initially bare α-Al2O3(0001), after adsorbing 15.3 HCl per nm², 1.37 nm² cell | r²SCAN+rVV10 (remark: a rebuilt layer, which a real surface needn't reach) | ⟨q_Bader⟩ before modification, surface Al sites taking up 1 added Cl: 2.60 e | post-modification mean Bader charge of surface Al bound to 1 added Cl: 2.58 e | mean Al–O back-bond length before modification, for back bonds that stay intact, surface Al bonded to 1 of the added Cl: 1.916 Å | average backbond length to O after the modification for surface Al bound to 1 of the added Cl (intact backbonds only): 1.838 Å
(0001) surface of β-Si3N4 bearing 6.0 NH2 and 6.0 NH per nm², after 4.0 NH2 per nm² were replaced by F, simulation cell with a 1.50 nm² cross-section parallel to the surface | r²SCAN+rVV10 | ⟨q_Bader⟩ before modification, surface Si sites taking up 1 added F: 3.22 e | post-modification mean Bader charge of surface Si bound to 1 added F: 3.27 e | mean Si–N back-bond length before modification, for back bonds that stay intact, surface Si bonded to 1 of the added F: 1.723 Å | average backbond length to N after the modification for surface Si bound to 1 of the added F (intact backbonds only): 1.709 Å
(101) surface of α-cristobalite SiO2 with 4.9 single silanols per nm², after replacing 0.6 OH per nm² with Cl, simulation cell with a 1.63 nm² cross-section parallel to the surface | r²SCAN+rVV10 | ⟨q_Bader⟩ before modification, surface Si sites taking up 1 added Cl: 3.35 e | post-modification mean Bader charge of surface Si bound to 1 added Cl: 3.30 e | mean Si–O back-bond length before modification, for back bonds that stay intact, surface Si bonded to 1 of the added Cl: 1.617 Å | average backbond length to O after the modification for surface Si bound to 1 of the added Cl (intact backbonds only): 1.608 Å
GaN(0001) with every outermost Ga singly capped (OH:H2O = 3:1), after adsorptive uptake of 5.7 HF nm⁻², simulation cell with a 1.05 nm² cross-section parallel to the surface | r²SCAN+rVV10 (remark: a rebuilt layer, which a real surface needn't reach; the polar slab has an unscreened field; the starting surface has a lower form) | mean net Bader charge before modification, lifted surface O atoms bonded to 1 added H atoms: -1.26 e | mean net Bader charge after modification, lifted surface O atoms bonded to 1 added H atoms: -1.24 e
N-covered Al(110) at a coverage of 4.4 N atoms/nm², starting from the clean surface, simulation cell with a 0.90 nm² cross-section parallel to the surface | r²SCAN+rVV10 (remark: a rebuilt layer, which a real surface needn't reach) | ⟨q_Bader⟩ before modification, surface Al sites taking up 1 added N: 0.02 e | mean d(Al–Al) of intact back bonds, pre-modification, surface Al receiving 1 added N: 2.812 Å | average length of the unbroken Al–Al back bonds after surface modification, for surface Al atoms with 1 added N attached: 2.871 Å
AlN(10-10), bare before modification, with each of 1.1 N per nm² replaced by 3 Br, simulation cell with a 0.93 nm² cross-section parallel to the surface | r²SCAN+rVV10 | ⟨q_Bader⟩ before modification, surface Al sites taking up 1 added Br: 2.47 e | post-modification mean Bader charge of surface Al bound to 1 added Br: 2.47 e | mean Al–N back-bond length before modification, for back bonds that stay intact, surface Al bonded to 1 of the added Br: 1.852 Å | average backbond length to N after the modification for surface Al bound to 1 of the added Br (intact backbonds only): 1.870 Å
4H-SiC(0001), with one H on each top Si atom, after adsorbing 12.2 O per nm², simulation cell with a 0.98 nm² cross-section parallel to the surface | r²SCAN+rVV10 (remark: a rebuilt layer, which a real surface needn't reach; on the hexagonally stacked one of this polytype's two terraces) | ⟨q_Bader⟩ before modification, surface Si sites taking up 1 added O: 2.88 e | post-modification mean Bader charge of surface Si bound to 1 added O: 3.04 e | mean Si–C back-bond length before modification, for back bonds that stay intact, surface Si bonded to 1 of the added O: 1.882 Å | average backbond length to C after the modification for surface Si bound to 1 of the added O (intact backbonds only): 1.871 Å
initially bare anatase TiO2(101), after replacing 2.6 O per nm² by S, simulation cell with a 1.16 nm² cross-section parallel to the surface | r²SCAN+rVV10 | ⟨q_Bader⟩ before modification, surface Ti sites taking up 1 added S: 2.31 e | post-modification mean Bader charge of surface Ti bound to 1 added S: 2.21 e | mean Ti–O back-bond length before modification, for back bonds that stay intact, surface Ti bonded to 1 of the added S: 1.971 Å | average backbond length to O after the modification for surface Ti bound to 1 of the added S (intact backbonds only): 1.953 Å